DFT results

am-SiO$_{2}$ with a surface OH concentration of 4.1 per nm², surface O atom (bonded to H and Si, and to B of the adsorbate; donating an H bond to O; 0.2 Å below the adsorbate-free surface's top heavy atom) beside intact adsorbed BCl3, coverage = 0.69/nm2 by HSE06 ΔSCF on r2SCAN+rVV10 geometries (remark: its lab check passed, but had no case like this; one small patch, and a learned potential made the glass; the surface is metastable, as it has a lower form) => O 1s BE (vs. E$_{vac}$ of the adsorbate-free surface, one-point calibration to experiment) 539.69 eV, ΔBE(O 1s) vs. the substrate peak 1.52 eV